Calculated properties

| Formula | Case | Method | Remark | Result |
|---|---|---|---|---|
| amorphous Al₂O₃ with 7.2×10¹⁴ OH/cm² | reaction O-[C3H9Si]* + MoO2Cl2 → O-MoOCl2(O[C3H9Si])* at a full inhibitor layer of (dimethylamino)trimethylsilane (bound by SiMe3(NMe2) + H* → SiC3H9* + C2H7N; 2.7 per nm²), 1.11 nm² cell, gas at 10 Pa | transition-state theory on ωB97M-V//r²SCAN+rVV10 | not checked against measurements; one patch of a glass that a learned potential made; the slab has a lower form; with estimated vibrations | log k (base 10, k in s⁻¹) for the surface reaction from the adsorbed state at 400 °C 2.9 |
| dried amorphous SiO2, with strained, exposed Si and 1.4 free OH per nm² | reaction PH3 → PH2* + H* (opening one of the surface's Si-O bonds), 1.45 nm² cell, gas at 10 Pa | transition-state theory on ωB97M-V//r²SCAN+rVV10 | r2SCAN+rVV10 missed its lab check on sticking probabilities; one patch of a glass that a learned potential made; the slab has a lower form; with estimated vibrations | log k (base 10, k in s⁻¹) for the surface reaction from the adsorbed state at 250 °C 1.4 |
| amorphous HfO₂ with 6.7×10¹⁴ OH/cm² | reaction [C4H10N]* + HfCl4 → Cl* + [C4H10N]HfCl3 at a full inhibitor layer of butylamine (bound by BuNH2 + OH* → C4H10N* + H2O; 4.2 per nm²), 1.19 nm² cell, gas at 10 Pa | transition-state theory on HSE06-D3(BJ)//r²SCAN+rVV10 | not checked against measurements; one patch of a glass that a learned potential made; with estimated vibrations | log k (base 10, k in s⁻¹) for the surface reaction from the adsorbed state at 250 °C 4.8 |
| Ru(0001) (clean surface) | reaction RuCpEt(CO)2 → C9H9O2Ru* + H* (by C-H scission; RuCpEt(CO)2 = dicarbonyl(cyclopentadienyl)(ethyl)ruthenium) at a full inhibitor layer of acetic acid (bound by AcOH → C2H3O2* + ½ H2; 7.6 per nm²), 1.57 nm² cell, gas at 10 Pa | transition-state theory on rev-vdW-DF2//r²SCAN+rVV10 | not checked against measurements; from a constrained structure, not a true saddle; the inhibitors move aside, over an unknown barrier; with estimated vibrations | log k (base 10, k in s⁻¹) for the surface reaction from the adsorbed state at 250 °C -24.0 |